PET-OMAD-S (machine-learned potential) run on Hf2ZrNbO8 (Pmm2, no. 25), +2% [100] uniaxial strain finished: ΔE vs. the undeformed cell = 3.476 meV/atom, applied uniaxial stress (σ > 0 for tension) = 5.146 GPa
PET-OMAD-S (machine-learned potential) run on Hf2Zr2Ti3N7 (R3m, no. 160), (0001) plane strained biaxially by +1.5% finished: ΔE vs. the undeformed cell = 5.562 meV/atom, mean in-plane stress σ_∥ (positive = tensile) = 5.564 GPa
MACE-MPA-0 (machine-learned potential) run on MnSe (P6_3/mmc, no. 194), (10-10) plane strained biaxially by +0.5% finished: ΔE vs. the undeformed cell = 0.294 meV/atom, mean in-plane stress σ_∥ (positive = tensile) = 0.466 GPa
DFT-PBE run on Zr3Fe4Sb2 (P-62m), +1.5% uniaxial strain along [11-20] finished: ΔE vs. the undeformed cell = 1.736 meV/atom, applied uniaxial stress (σ > 0 for tension) = 2.060 GPa
PET-OMat-S (machine-learned potential) run on Ta3NbO10 (Pmm2, no. 25), +3% [001] uniaxial strain finished: ΔE vs. the undeformed cell = 8.377 meV/atom, applied uniaxial stress (σ > 0 for tension) = 6.474 GPa
DFT-PBEsol run on SrTiO3 (Amm2, no. 38), +1.6% strain along [100], no Poisson relaxation finished: ΔE vs. the undeformed cell = 2.879 meV/atom, applied uniaxial stress (σ > 0 for tension) = 5.095 GPa
MACE-MPA-0 (machine-learned potential) run on HfCoNiSi2 (I-4m2, no. 119), under +2.4% shear between [001] and [110] finished: ΔE vs. the undeformed cell = 2.381 meV/atom, stress in shear = 2.335 GPa
PBE+D3(BJ) run on HfNCl (R-3m, no. 166), (0001) plane strained biaxially by +1.5% finished: ΔE vs. the undeformed cell = 5.782 meV/atom, mean in-plane stress σ_∥ (positive = tensile) = 3.673 GPa
PET-OMAD-S (machine-learned potential) run on Pb2HgSn2Te5 (P4mm, no. 99), +2% biaxial strain parallel to (001), zero out-of-plane strain finished: ΔE vs. the undeformed cell = 7.446 meV/atom, mean in-plane stress σ_∥ (positive = tensile) = 1.925 GPa
DFT-PBEsol run on Ga3NO3 (P6_3/m, no. 176), (10-10) plane strained biaxially by +1.2% finished: ΔE vs. the undeformed cell = 2.296 meV/atom, mean in-plane stress σ_∥ (positive = tensile) = 2.469 GPa
DFT-PBE run on HfSnSi2O8 (P2), -1% biaxial strain in the (010) plane finished: ΔE vs. the undeformed cell = 1.913 meV/atom, mean in-plane stress σ_∥ (positive = tensile) = -2.474 GPa
PET-MAD-S 1.6 (machine-learned potential) run on CsPbBr2Cl (P4/mmm, no. 123), (110) plane strained biaxially by +2% finished: ΔE vs. the undeformed cell = 3.099 meV/atom, mean in-plane stress σ_∥ (positive = tensile) = 0.600 GPa
DFT-PBEsol run on 10H-ZnS (P6_3mc, no. 186), -3% [11-20] uniaxial strain finished: ΔE vs. the undeformed cell = 5.638 meV/atom, applied uniaxial stress (σ > 0 for tension) = -2.969 GPa
MACE-MPA-0 (machine-learned potential) run on Ga5AlP6 (P3m1, no. 156), +0.5% [1-100] uniaxial strain finished: ΔE vs. the undeformed cell = 0.179 meV/atom, applied uniaxial stress (σ > 0 for tension) = 0.548 GPa
PET-OMat-S (machine-learned potential) run on GeHf2O6 (C222, no. 21), (100) plane strained biaxially by +1% finished: ΔE vs. the undeformed cell = 1.020 meV/atom, mean in-plane stress σ_∥ (positive = tensile) = 0.761 GPa
rev-vdW-DF2 run on YSc2N3 (I4/mmm, no. 139), (001) plane strained biaxially by +0.8% finished: ΔE vs. the undeformed cell = 1.916 meV/atom, mean in-plane stress σ_∥ (positive = tensile) = 3.040 GPa
rigid-ion Morse (force field) run on LiCrTiO4 (Imma), +2.4% biaxial strain in the (010) plane, other dimensions held finished: ΔE vs. the undeformed cell = 11.90 meV/atom, mean in-plane stress σ_∥ (positive = tensile) = 7.030 GPa
optB88-vdW run on In3Ga2As5 (I-4m2, no. 119), (100) plane strained biaxially by -0.5% finished: ΔE vs. the undeformed cell = 0.343 meV/atom, mean in-plane stress σ_∥ (positive = tensile) = -0.527 GPa
DFT (LDA) run on γ-GaSe, +2.4% biaxial strain parallel to (0001), zero out-of-plane strain finished: ΔE vs. the undeformed cell = 9.687 meV/atom, mean in-plane stress σ_∥ (positive = tensile) = 2.821 GPa
DFT (r2SCAN) run on MgVAsO6 (Cm), -0.75% uniaxial strain along [001] finished: ΔE vs. the undeformed cell = 0.325 meV/atom, applied uniaxial stress (σ > 0 for tension) = -0.769 GPa
DFT (r2SCAN) run on SrLaCuO4 (I4mm, no. 107), +3% biaxial strain parallel to (001), zero out-of-plane strain (remark: doubtful) finished: ΔE vs. the undeformed cell = 20.32 meV/atom
MACE-MPA-0+D3(BJ) (machine-learned potential) run on InAlN2 (Cm, no. 8), -3% [100] uniaxial strain finished: ΔE vs. the undeformed cell = 7.633 meV/atom, applied uniaxial stress (σ > 0 for tension) = -6.304 GPa
PET-MAD-S 1.6 (machine-learned potential) run on Ag2PbSnS4 (C2/m, no. 12), +0.8% [100] uniaxial strain finished: ΔE vs. the undeformed cell = 0.197 meV/atom, applied uniaxial stress (σ > 0 for tension) = 0.378 GPa
MACE-MPA-0 (machine-learned potential) run on TiCoSi (P-62m), -1% uniaxial strain along [1-100] finished: ΔE vs. the undeformed cell = 0.647 meV/atom, applied uniaxial stress (σ > 0 for tension) = -1.622 GPa